Calculated properties

rutile-type TiO2 with 1 V on the Ti sublattice and 1 N on the O sublattice per 8-formula-unit cell, lowest arrangement found, stress-free, space group Cm, the ideal rutile cell's axes a ≤ b by r2SCAN+rVV10 (remark: this method missed its lab check; the cell is polar, so this may be a frozen ferroelectric's response; undoped rutile TiO2 comes out much too soft) → frequency of the a-polarised soft phonon 74 cm^-1, soft-mode wavenumber along b 74 cm^-1, wavenumber of the soft transverse optical phonon polarised along c 90 cm^-1, relative contribution of the soft mode to the lattice dielectric constant along a 0.11, relative contribution of the soft mode to the lattice dielectric constant along b 0.11, soft-mode share of the c-axis lattice permittivity 0.14
SrTiO3 in the perovskite structure with 1 H_i and 1 Ti-site Al per 4 f.u., lowest arrangement found, stress-free, space group P1, pseudocubic axes a ≤ b ≤ c by r2SCAN+rVV10 (remark: this method missed its lab check; the cell is polar, so this may be a frozen ferroelectric's response; omits the quantum motion that keeps real SrTiO3 non-polar) → frequency of the a-polarised soft phonon 162 cm^-1, soft-mode wavenumber along b 56 cm^-1, wavenumber of the soft transverse optical phonon polarised along c 130 cm^-1, relative contribution of the soft mode to the lattice dielectric constant along a 0.23, relative contribution of the soft mode to the lattice dielectric constant along b 0.94, soft-mode share of the c-axis lattice permittivity 0.53
perovskite-type SrTiO3, (111) film at -0.5% biaxial strain, space group P1, pseudocubic axes a ≤ b ≤ c by DFT-PBEsol (remark: the same calculation in r2SCAN+rVV10 missed its lab check; functionals disagree on whether it's polar; the cell is polar, so this may be a frozen ferroelectric's response; its symmetry isn't settled; r2SCAN+rVV10 missed a lab check of how strain shifts anatase's soft mode; omits the quantum motion that keeps real SrTiO3 non-polar) → frequency of the a-polarised soft phonon 65 cm^-1, soft-mode wavenumber along b 28 cm^-1, wavenumber of the soft transverse optical phonon polarised along c 28 cm^-1, relative contribution of the soft mode to the lattice dielectric constant along a 0.14, relative contribution of the soft mode to the lattice dielectric constant along b 0.11, soft-mode share of the c-axis lattice permittivity 0.35
Sr-site-substituted SrTiO3 in the perovskite structure (1 Ba per 4 f.u.), (001) film at -1% biaxial strain, space group Cmm2, pseudocubic axes a ≤ b by DFT (LDA) (remark: the same calculation in r2SCAN+rVV10 missed its lab check; for one orientation of the dopants; the cell is polar, so this may be a frozen ferroelectric's response; r2SCAN+rVV10 missed a lab check of how strain shifts anatase's soft mode; omits the quantum motion that keeps real SrTiO3 non-polar) → frequency of the a-polarised soft phonon 107 cm^-1, soft-mode wavenumber along b 45 cm^-1, wavenumber of the soft transverse optical phonon polarised along c 59 cm^-1, relative contribution of the soft mode to the lattice dielectric constant along a 0.63, relative contribution of the soft mode to the lattice dielectric constant along b 0.28, soft-mode share of the c-axis lattice permittivity 0.24
Ruddlesden-Popper Ca3Sn2O7, stress-free, space group Cmc21, the ideal Ruddlesden-Popper cell's axes a ≤ b by DFT-PBEsol (remark: the same calculation in r2SCAN+rVV10 missed its lab check) → frequency of the a-polarised soft phonon 173 cm^-1, soft-mode wavenumber along b 173 cm^-1, wavenumber of the soft transverse optical phonon polarised along c 94 cm^-1, relative contribution of the soft mode to the lattice dielectric constant along a 0.16, relative contribution of the soft mode to the lattice dielectric constant along b 0.16, soft-mode share of the c-axis lattice permittivity 0.12
rutile TiO2, (110) film strained 25% of the way to the lattice of WO2, space group Imma, the ideal rutile cell's axes a ≤ b by DFT-PBEsol (remark: the same calculation in r2SCAN+rVV10 missed its lab check; r2SCAN+rVV10 missed a lab check of how strain shifts anatase's soft mode; undoped rutile TiO2 comes out much too soft) → frequency of the a-polarised soft phonon 105 cm^-1, soft-mode wavenumber along b 105 cm^-1, wavenumber of the soft transverse optical phonon polarised along c 92 cm^-1, relative contribution of the soft mode to the lattice dielectric constant along a 0.17, relative contribution of the soft mode to the lattice dielectric constant along b 0.17, soft-mode share of the c-axis lattice permittivity 0.28
anatase TiO2 with 1 Be for Ti and 2 Ta for Ti in 8 formula units, lowest arrangement found, stress-free, space group P1, the ideal anatase cell's axes a ≤ b by r2SCAN+rVV10 (remark: this method missed its lab check; the cell is polar, so this may be a frozen ferroelectric's response) → frequency of the a-polarised soft phonon 218 cm^-1, soft-mode wavenumber along b 254 cm^-1, wavenumber of the soft transverse optical phonon polarised along c 256 cm^-1, relative contribution of the soft mode to the lattice dielectric constant along a 0.19, relative contribution of the soft mode to the lattice dielectric constant along b 0.35, soft-mode share of the c-axis lattice permittivity 0.12
Ti-site-substituted SrTiO3 in the perovskite structure (4 Zr per 8 f.u.), one quasi-random cell, stress-free, space group Cc, pseudocubic axes a ≤ b ≤ c by r2SCAN+rVV10 (remark: this method missed its lab check; the cell is polar, so this may be a frozen ferroelectric's response; omits the quantum motion that keeps real SrTiO3 non-polar) → frequency of the a-polarised soft phonon 82 cm^-1, soft-mode wavenumber along b 72 cm^-1, wavenumber of the soft transverse optical phonon polarised along c 72 cm^-1, relative contribution of the soft mode to the lattice dielectric constant along a 0.12, relative contribution of the soft mode to the lattice dielectric constant along b 0.22, soft-mode share of the c-axis lattice permittivity 0.22
rock-salt MgO with 4 Ca for Mg in 16 formula units, one quasi-random cell, stress-free, space group P1, pseudocubic axes a ≤ b ≤ c by DFT-PBEsol (remark: the same calculation in r2SCAN+rVV10 missed its lab check) → frequency of the a-polarised soft phonon 310 cm^-1, soft-mode wavenumber along b 164 cm^-1, wavenumber of the soft transverse optical phonon polarised along c 242 cm^-1, relative contribution of the soft mode to the lattice dielectric constant along a 0.08, relative contribution of the soft mode to the lattice dielectric constant along b 0.17, soft-mode share of the c-axis lattice permittivity 0.23
Ba-doped rutile TiO2 with 1 Ba replacing Ti and 1 O vacancy per 12 formula units, lowest arrangement found, stress-free, space group P1, the ideal rutile cell's axes a ≤ b by DFT-PBEsol (remark: the same calculation in r2SCAN+rVV10 missed its lab check; the rutile cell is probably only metastable; the rutile cell is partly reconstructed; the rutile cell can't hold a distortion that may lower it; the cell is polar, so this may be a frozen ferroelectric's response; undoped rutile TiO2 comes out much too soft) → frequency of the a-polarised soft phonon 161 cm^-1, soft-mode wavenumber along b 160 cm^-1, wavenumber of the soft transverse optical phonon polarised along c 99 cm^-1, relative contribution of the soft mode to the lattice dielectric constant along a 0.20, relative contribution of the soft mode to the lattice dielectric constant along b 0.14, soft-mode share of the c-axis lattice permittivity 0.15
rutile-structured TiO2 with Ti-site Te substitution (4 in 8 f.u.), one quasi-random cell, stress-free, space group P1, the ideal rutile cell's axes a ≤ b by r2SCAN+rVV10 (remark: this method missed its lab check; functionals give different forms of the rutile cell; the cell is polar, so this may be a frozen ferroelectric's response; undoped rutile TiO2 comes out much too soft) → frequency of the a-polarised soft phonon 191 cm^-1, soft-mode wavenumber along b 246 cm^-1, wavenumber of the soft transverse optical phonon polarised along c 191 cm^-1, relative contribution of the soft mode to the lattice dielectric constant along a 0.14, relative contribution of the soft mode to the lattice dielectric constant along b 0.21, soft-mode share of the c-axis lattice permittivity 0.07
rutile TiO2, (100) film clamped to the lattice of IrO2, space group Pnn2, the ideal rutile cell's axes by DFT-PBEsol (remark: the same calculation in r2SCAN+rVV10 missed its lab check; the cell is polar, so this may be a frozen ferroelectric's response; r2SCAN+rVV10 missed a lab check of how strain shifts anatase's soft mode; undoped rutile TiO2 comes out much too soft) → frequency of the a-polarised soft phonon 175 cm^-1, soft-mode wavenumber along b 177 cm^-1, wavenumber of the soft transverse optical phonon polarised along c 264 cm^-1, relative contribution of the soft mode to the lattice dielectric constant along a 0.77, relative contribution of the soft mode to the lattice dielectric constant along b 0.75, soft-mode share of the c-axis lattice permittivity 0.91
erbium-doped TiO2 anatase with interstitial hydrogen (1 Er in place of Ti and 1 H_int in 8 formula units), lowest arrangement found, stress-free, space group P1, the ideal anatase cell's axes a ≤ b by DFT-PBEsol (remark: the same calculation in r2SCAN+rVV10 missed its lab check; functionals disagree on whether it's polar; the cell is polar, so this may be a frozen ferroelectric's response) → frequency of the a-polarised soft phonon 216 cm^-1, soft-mode wavenumber along b 47 cm^-1, wavenumber of the soft transverse optical phonon polarised along c 265 cm^-1, relative contribution of the soft mode to the lattice dielectric constant along a 0.12, relative contribution of the soft mode to the lattice dielectric constant along b 0.24, soft-mode share of the c-axis lattice permittivity 0.14
rutile TiO2, (001) film strained 25% of the way to the lattice of RuO2, space group P42/mnm, the ideal rutile cell's axes a ≤ b by r2SCAN+rVV10 (remark: this method missed its lab check; r2SCAN+rVV10 missed a lab check of how strain shifts anatase's soft mode; undoped rutile TiO2 comes out much too soft) → frequency of the a-polarised soft phonon 125 cm^-1, soft-mode wavenumber along b 125 cm^-1, wavenumber of the soft transverse optical phonon polarised along c 119 cm^-1, relative contribution of the soft mode to the lattice dielectric constant along a 0.98, relative contribution of the soft mode to the lattice dielectric constant along b 0.98, soft-mode share of the c-axis lattice permittivity 1
rock-salt MgO with 2 Be for Mg in 16 formula units, one quasi-random cell, (111) film at 0% biaxial strain, space group Cm, pseudocubic axes a ≤ b ≤ c by DFT-PBEsol (remark: the same calculation in r2SCAN+rVV10 missed its lab check; r2SCAN+rVV10 missed a lab check of how strain shifts anatase's soft mode) → frequency of the a-polarised soft phonon 440 cm^-1, soft-mode wavenumber along b 440 cm^-1, wavenumber of the soft transverse optical phonon polarised along c 388 cm^-1, relative contribution of the soft mode to the lattice dielectric constant along a 0.14, relative contribution of the soft mode to the lattice dielectric constant along b 0.13, soft-mode share of the c-axis lattice permittivity 0.34
(Al, Ta) co-doped rutile TiO2 with 1 Al and 1 Ta on Ti sites in 8 formula units, lowest arrangement found, (101) film clamped to the lattice of IrO2, space group P1, the ideal rutile cell's axes by DFT (LDA) (remark: the same calculation in r2SCAN+rVV10 missed its lab check; for one orientation of the dopants; r2SCAN+rVV10 missed a lab check of how strain shifts anatase's soft mode; undoped rutile TiO2 comes out much too soft) → frequency of the a-polarised soft phonon 109 cm^-1, soft-mode wavenumber along b 118 cm^-1, wavenumber of the soft transverse optical phonon polarised along c 138 cm^-1, relative contribution of the soft mode to the lattice dielectric constant along a 0.20, relative contribution of the soft mode to the lattice dielectric constant along b 0.40, soft-mode share of the c-axis lattice permittivity 0.11